Task: estimate the PBEsol result for a neutral vacant nickel site in tetragonal RuNi4 [I4/m, #87] (Ru-rich case, periodic cell with 30 atoms).
Answer: defect formation enthalpy ΔH_f 1.9 eV

Task: estimate the HISS+SOC result for a film, in (100) orientation, of AuIn3 (thickness ~10 Å, Sn replacing the outermost In atoms).
Answer: electron work function 4.4 eV

Q: What does MACE-MPA-0 (machine-learned potential) give for trigonal Ba2SrZr2PbO9 [P-3m1, #164]?
A: The ΔE_f is -2.9 eV/atom.

Q: What does SOGGA give for the (110) cubic RuRhZnSn surface [F-43m, #216] (d_slab = 8.7 Å) (remark: doubtful)?
A: The electronic density of states near the Fermi level (within about 0.2 eV) is 0.678 states/eV per atom.

Task: estimate the PBEsol result for Mg3RhAg2 [P-3m1].
Answer: electronic density of states near the Fermi level (within about 0.4 eV) 0.330 states/eV per atom, arithmetic mean of the Voigt and Reuss shear moduli 38.34 GPa, Hill Young's modulus E_H 100.5 GPa, elastic constant C11 157.9 GPa, elastic constant C12 61.21 GPa and elastic constant C13 48.98 GPa

Q: What does PBEsol give for a film, in (001) orientation, of Ni5SnAs2 (with a thickness of about 11 Å, orientation given in the ordered crystal's own axes)?
A: The electron work function is 5.0 eV.

Task: estimate the HISS result for the (101) tetragonal Co2PtAl3 surface [P4/mmm, #123] (d_slab = 10.7 Å).
Answer: calculated bandgap energy 0.0 eV

Q: What does HSE06 give for a neutral vacant copper site in tetragonal TiCu4ZnAl2 [P4/mmm, #123] (32-atom simulation cell)?
A: The electronic density of states near the Fermi level (within about 0.4 eV) is 0.325 states/eV per atom.